Calculated properties

F at the Σ = 5 (210)[001] symmetric tilt grain boundary in bcc W, segregant areal density 1.11 nm^-2 by DFT (r2SCAN) (remark: this method missed its lab check) → segregation energy at the most stable site, relative to the most stable site in bulk W (negative = bound) -3.45 eV